Calculated properties

According to LAK on r2SCAN geometries, an O atom (bonded to 1 In, 1 Ga and 1 Zn; 3.42 Å from the defect) at interstitial H (charge -1; as a hydroxyl; nearest metals Ga at 2.3 Å, Zn at 2.5 Å, Zn at 2.6 Å, In at 3.0 Å and Zn at 3.1 Å) in amorphous InGaZnO4 (cooled at 3 K/ps) (remark: such values missed their lab check; a learned potential made the glass; it may ionize in a larger cell; metals trap two of the electrons, and in HSE06 such forms are almost never as stable as charge +1) has a C_Q (e²qQ/h) of ¹⁷O of 4.21 MHz.